First-principles data

| Crystal | System | Functional | Remark | Shortest H-Ta distance from the solute [Å] | Shortest H-Ni distance from the solute [Å] | Shortest H-N distance from the solute [Å] | Shortest H-Si distance from the solute [Å] | Bader charge on the H solute atom [e] | Voronoi atomic volume of segregated H [Å^3] |
|---|---|---|---|---|---|---|---|---|---|
| interstitial H at the coincidence interface of Si-terminated NiSi2(111) with Ta-terminated WC-type TaN(0001) | most stable site, one solute atom per 0.88 nm², matched at 7:12 surface cells, rotated by 10.9°, TaN strained by -1% and -1% | r²SCAN | an idealized interface, with no sites tried inside the TaN | 1.92 | 2.25 | 2.44 | 2.47 | -0.52 | 10.2 |